formula & space group & functional & lowest zone-centre optic mode frequency (negative when imaginary) [cm-1] \\
\hline
tetragonal BiPtHo & P4_2/mmc, No. 131 & SevenNet-0 (machine-learned potential) & 53.74 \\